- YSc2AlN4 (R-3m): MACE-MPA-0 (machine-learned potential) formation energy -1.60 eV per atom
- FeIrP (Amm2): RPBE (remark: doubtful: it includes the strain energy of another functional's geometry) formation energy -0.31 eV per atom
- ZrHfO4 (P-4m2): WC formation energy -3.65 eV per atom
- Ce3ZrO8 (P4/mmm): DFT-r2SCAN formation energy -3.74 eV per atom